DFT results

Within r2SCAN+rVV10, the reaction HfCp(NMe2)3 → C11H22HfN3* + H* (by C-H scission; HfCp(NMe2)3 = (cyclopentadienyl)tris(dimethylamido)hafnium) at a full inhibitor layer of C6H6 (bound by C6H6 → C6H5* + ½ H2; 2.7 per nm²) on bare W(110) surface (A = 1.48 nm² per cell) is found to have a reacting C-H distance at the transition state of 1.95 Å, a reacting H-W distance at the transition state of 1.87 Å and a reacting C-W distance at the transition state of 3.75 Å.
The reaction RuCp2 → C10H9Ru* + H* (by C-H scission; RuCp2 = bis(cyclopentadienyl)ruthenium) at a full inhibitor layer of (dimethylamino)trimethylsilane (bound by SiMe3(NMe2) → SiC5H14N* + ½ H2; 1.9 per nm²) on bare Ru(0001) surface (A = 1.57 nm² per cell) was studied in r2SCAN+rVV10 (remark: an unconfirmed saddle; the inhibitors move aside, over an unknown barrier), where its reacting C-H distance at the transition state equals 1.46 Å, its reacting H-Ru distance at the transition state equals 1.68 Å and its reacting C-Ru distance at the transition state equals 2.49 Å.